DFT results

2L MoS2 (R-type, midpoint of the AbA BcB → AbA CaC path), stacking order: bottom → top, anions: uppercase by rev-vdW-DF2 (remark: not checked against measurements; sensitive to the choice of valence shells) => E − E(AbA BcB) 16.21 meV per unit cell, interlayer spacing d (between the facing atomic planes) 3.136 Å
a bilayer of H-WSTe (S-W-Te from the bottom) on MoSe2 in AbA AbA stacking, sites lettered from the bottom, anions in capitals, strained to a common lattice by r2SCAN+rVV10 (remark: not checked against measurements) => E − E(AbA BcB) 79.34 meV per unit cell, interlayer spacing d (between the facing atomic planes) 3.774 Å, potential step (top vacuum minus bottom vacuum) 1430.3 mV